First-principles data

BaIrAlO6 in P312, (11-20) surface, 7.6 Å film by r2SCAN -> E<sub>vac</sub> − E<sub>CBM</sub> 5.80 eV
Co-Ni compound Co<sub>3</sub>Ni in I4/mmm, tetragonal by r2SCAN -> elastic tensor component C<sub>12</sub> 183.9 GPa, elastic tensor component C<sub>13</sub> 181.6 GPa, elastic tensor component C<sub>33</sub> 303.8 GPa, elastic tensor component C<sub>44</sub> 159.7 GPa, maximum site-projected spin moment 1.978 μB, Poisson's ratio ν<sub>H</sub> in the Hill approximation 0.296
ordered Mg<sub>0.5</sub>Zn<sub>0.5</sub>S in Pmn2<sub>1</sub>, orthorhombic by PBEsol -> ΔH<sub>f</sub> -1.12 eV atom⁻¹
hafnium cobalt nickel silicide (Hf<sub>3</sub>Co<sub>2</sub>NiSi<sub>3</sub>) in P3m1, trigonal, (11-20) facet, 5.9 Å film by HSE06 -> near-Fermi-level density of states (DOS, window half-width ≈ 0.2 eV) 0.506 states/eV per atom
Nb-W-Mo compound NbWMo<sub>2</sub> in Immm, orthorhombic, (100) facet, 9.5 Å film by r2SCAN -> near-Fermi-level density of states (DOS, window half-width ≈ 0.2 eV) 0.893 states/eV per atom
titanium niobium carbide (Ti<sub>5</sub>NbC<sub>2</sub>) in Pm, monoclinic by r2SCAN -> density 5.010 g/cm^3, nearest-neighbor distance averaged over all atoms 2.096 angstrom, unit cell dimension a 3.107 angstrom, lattice parameter b 4.170 angstrom, lattice parameter c 9.119 angstrom, β (conventional cell) 92.32 °
Ti4VGe3 in I4/mcm, (101) surface, 4.4 Å film by LDA (remark: doubtful: it includes the strain energy of another functional's geometry) -> surface energy γ 2.14 J/m^2
CdHg2Se3 in Cmc21 by HSE06 -> electron effective mass m* 0.04 mₑ
cadmium diarsenide in P4<sub>1</sub>2<sub>1</sub>2, tetragonal, H<sub>i</sub><sup>0</sup>, 24-atom cell by HSE06 -> calculated largest energy gap near the Fermi level 1.100 eV, calculated energy of the lowest unoccupied state relative to the highest occupied state 0.000 eV [observed: undoped CdAs2 (tetragonal, I4122): band gap = 1.0 eV]
thallium chromium iron fluoride (Tl<sub>2</sub>CrFeF<sub>6</sub>) in I4/mmm, tetragonal, Fe<sub>i</sub><sup>0</sup>, 30-atom cell by PBEsol -> maximum host-atom displacement Δr<sub>max</sub> 0.884 angstrom
SrMoF6 in I4/m, (110) surface, 8.7 Å film by PBEsol -> spin polarisation near the Fermi level 100 %, maximum site-projected spin moment 1.645 μB
Mo-Ni-Ga compound MoNi<sub>3</sub>Ga<sub>2</sub> in P4/mmm, tetragonal by r2SCAN -> near-Fermi-level density of states (DOS, window half-width ≈ 0.4 eV) 0.661 states/eV per atom
copper aluminum ditelluride in I-42d, tetragonal, Hf<sub>Al</sub>, 25% Hf by r2SCAN -> calculated largest energy gap near the Fermi level 0.675 eV, calculated energy of the lowest unoccupied state relative to the highest occupied state 0.184 eV [observed: undoped CuAlTe2 (chalcopyrite, I-42d): band gap = 2.06 eV (300 K)]
ordered ZnS<sub>0.5</sub>Te<sub>0.5</sub> in I-42d, tetragonal by SG4 -> atomic volume 23.2 A^3/atom
ordered Si<sub>0.25</sub>Ge<sub>0.75</sub>C in Amm2, orthorhombic by HSE12 -> hole conductivity effective mass (directional harmonic mean) 0.744 mₑ
CoSI in C2/m, monoclinic, nanosheet, 1 layer by r2SCAN+rVV10 -> ionisation energy 5.27 eV
Ag-Cu compound AgCu<sub>9</sub> in C2/m, monoclinic by vdW-DF3-opt2 (remark: doubtful: it includes the strain energy of another functional's geometry) -> ΔH<sub>f</sub> 0.04 eV atom⁻¹
ordered In<sub>0.375</sub>Ga<sub>0.625</sub>N in Cm, monoclinic, H<sub>i</sub><sup>0</sup>, 32-atom cell, from the pure elements by MACE-MPA-0 (machine-learned potential) -> defect formation energy 0.88 eV
Ca-Cu-Ni compound Ca<sub>8</sub>CuNi<sub>3</sub> in Pm, monoclinic by BEEF-vdW (remark: doubtful: it includes the strain energy of another functional's geometry) -> Ca<sub>2</sub>Ni–Ca<sub>2</sub>Cu mixing energy (Pnma endmembers as reference) -1.189 meV per atom
FeCo<sub>2</sub>SiGe in Pmma, orthorhombic by OFR2 -> near-Fermi-level density of states (DOS, window half-width ≈ 0.4 eV) 0.742 states/eV per atom, spin polarisation near the Fermi level -23.02 %, maximum site-projected spin moment 2.214 μB
ordered W<sub>0.6</sub>Mo<sub>0.4</sub>S<sub>1.4</sub>Se<sub>0.6</sub> in Cm, monoclinic, N<sub>S</sub> (site 5 of 7), 1 in 14 by OFR2 (remark: doubtful: it includes the strain energy of another functional's geometry) -> substitution energy E<sub>sub</sub> 1.38 eV
UPO<sub>4</sub>Cl in Cmcm, orthorhombic, S<sub>Cl</sub>, 1 in 4 by PBEsol -> unit cell dimension a 5.150 angstrom, lattice parameter b 11.75 angstrom, lattice parameter c 6.958 angstrom, average bond length at the dopant site (8 nearest neighbors) 2.988 angstrom, ΔV/V (per-atom volumes) -0.898 %
ordered Mg<sub>0.5</sub>Zn<sub>0.5</sub>S<sub>0.5</sub>Se<sub>0.5</sub> in Cm, monoclinic, Li<sub>Zn</sub> (site 1 of 3), 1 in 9 by r2SCAN+rVV10 (remark: doubtful) -> total spin moment m<sub>s</sub> of the cell 0.250 μB, maximum site-projected spin moment 0.031 μB
In2Al3GaN2As4 in P1 by PBEsol -> ΔH<sub>f</sub> -0.33 eV atom⁻¹